Simulation summary

At the r2SCAN+rVV10 level, wurtzite GaN(0001) sandwiched between short-circuited W-terminated WN(0001) electrodes (8 cation planes thick, NiAs-type WN strained to fit the film, single domain, planes counted from the interface that the polarization points away from) (remark: not checked against measurements; an interface reacted) shows an out-of-plane polar cation–anion displacement in cation layer 7 of 0.67 angstrom and an out-of-plane polar cation–anion displacement in cation layer 8 of -1.13 angstrom.

According to r2SCAN+rVV10, a short-circuited Ag(001)/BaTiO$_3$(001)/Ag(001) capacitor with a tetragonal P4mm film (16 cation planes thick, ending in TiO2 below and BaO above, fcc Ag strained to fit the film, abrupt single-domain model, polarized toward the top interface, planes counted from the interface that the polarization points away from) (remark: not checked against measurements) has an out-of-plane polar cation–anion displacement in cation layer 7 of 0.14 angstrom, an out-of-plane polar cation–anion displacement in cation layer 8 of 0.13 angstrom, an out-of-plane polar cation–anion displacement in cation layer 9 of 0.14 angstrom, an out-of-plane polar cation–anion displacement in cation layer 10 of 0.12 angstrom, an out-of-plane polar cation–anion displacement in cation layer 11 of 0.14 angstrom and an out-of-plane polar cation–anion displacement in cation layer 12 of 0.12 angstrom.